Computed values

With HSE06 hybrid DFT, we obtain for calcium stannate (R-3) (-4.5% biaxial strain in the (0001) plane, other dimensions held) a mean electron effective mass of 0.40 electron masses. With DFT (PBEsol), we obtain for Cd2SSe3Zn2 (R3m) a mean electron effective mass of 0.08 electron masses. Calculations on boron triiodide (P6_3/m) (at 8 GPa) with r2SCAN meta-GGA yield a mean electron effective mass of 0.67 electron masses. Calculations on GeO3Ti (Pm-3m) with mBJ (remark: doubtful) yield a mean electron effective mass of 0.77 electron masses. With DFT (PBEsol), we obtain for a nanosheet of Ga2InSe2Te (+3% uniaxial strain in its plane, at right angles to a shortest lattice vector, other dimensions held) a mean electron effective mass of 0.15 electron masses. Calculations on YAlCO (R-3m) with HSE06 hybrid DFT yield a mean electron effective mass of 0.40 electron masses. With DFT (PBEsol), we obtain for tetragonal silver gallium sulfide a mean electron effective mass of 0.13 electron masses. Calculations on RuAgF6 (ruthenium silver fluoride) (R-3) (+1.2% uniaxial strain along [0001]) with HSE06 hybrid DFT (remark: doubtful) yield a mean electron effective mass of 4.20 electron masses. Calculations on C22H12N2O2S (P-1) (at 1 GPa) with HSE06+D3(BJ) (remark: doubtful: the cell isn't fully relaxed) yield a mean electron effective mass of 4.36 electron masses. With mBEEF, we obtain for AsMgPb2Sb (Cmc2_1) (remark: doubtful) a mean electron effective mass of 0.40 electron masses. With TASK, we obtain for MnN2S2 (P-3m1) a mean electron effective mass of 0.77 electron masses. With mTASK, we obtain for C14H4S12 (P-1) (-1% biaxial strain in the (001) plane) a mean electron effective mass of 2.54 electron masses. With OFR2, we obtain for SeO3 (Cmcm) a mean electron effective mass of 0.75 electron masses. Calculations on HgZn4Te5 (mercury zinc telluride) (R3m) (+2% uniaxial strain along [0001]) with DFT (PBEsol) yield a mean electron effective mass of 0.04 electron masses. Calculations on C14H24Ge2 (C2/m) with r2SCAN+D3(BJ) (remark: doubtful: two programs disagree under rVV10) yield a mean electron effective mass of 2.30 electron masses. In experiments on unstrained TiO2 (anatase, I41/amd), the electron mass is 1 m_e (approximate). With DFT (PBEsol), we obtain for brookite titanium dioxide (+1.8% shear strain between [001] and [100]) a mean electron effective mass of 1.42 electron masses. With mTASK, we obtain for C12H14Cl2P2O8 (P-1) (remark: doubtful) a mean electron effective mass of 2.41 electron masses. With r2SCAN+D3(BJ), we obtain for C3H12AlN (R3m) (at 1 GPa) (remark: doubtful: two programs disagree under rVV10) a mean electron effective mass of 1.63 electron masses. Calculations on GaB4As3PSb (P1) with DFT-LDA (remark: doubtful) yield a mean electron effective mass of 0.31 electron masses. Calculations on lanthanum zirconate (Fd-3m) with r2SCAN meta-GGA yield a mean electron effective mass of 1.07 electron masses. Measurements on SiO2 (amorphous) find an electron mass of 0.5 m_e (film, tunnelling effective mass, thermally grown thin oxide, Fowler-Nordheim tunnelling). With DFT (PBEsol), we obtain for coesite (SiO2) (C2/c) (-0.8% uniaxial strain along [001]) a mean electron effective mass of 0.47 electron masses. With HSE06 hybrid DFT, we obtain for AsCaO6P (P312) a mean electron effective mass of 0.56 electron masses. With r2SCAN meta-GGA, we obtain for Ga5AlP2Sb4 (C2) a mean electron effective mass of 0.08 electron masses. With DFT-LDA, we obtain for InGa3P4 (indium gallium phosphide) (P3m1) a mean electron effective mass of 0.16 electron masses. Calculations on orthorhombic lead zirconate (+1% biaxial strain in the (001) plane) with HSE06 hybrid DFT yield a mean electron effective mass of 0.37 electron masses. Calculations on Ac4GeI4Si (P2/m) (+2.4% biaxial strain in the (001) plane, other dimensions held) with rev-vdW-DF2 (remark: doubtful) yield a mean electron effective mass of 0.38 electron masses. With LMBJ, we obtain for KLiCdSe2 (potassium lithium cadmium selenide) (C2/m) a mean electron effective mass of 0.35 electron masses. With DFT (PBEsol), we obtain for YbIn2O4 (C2/m) (+4.5% shear strain between [0001] and [1-100]) a mean electron effective mass of 0.20 electron masses. With DFT (PBEsol), we obtain for Cu2HgS3SeSi (Cm) a mean electron effective mass of 0.10 electron masses. With HSE06 hybrid DFT, we obtain for Ag2BaO3SeSi (Cmm2) a mean electron effective mass of 0.35 electron masses. With r2SCAN+D4, we obtain for C8H2F4Se4 (C2/m) (at 4.5 GPa) a mean electron effective mass of 1.67 electron masses. Calculations on Pb2SnZnS4 (lead tin zinc sulfide) (Pm) with MS0 yield a mean electron effective mass of 0.55 electron masses.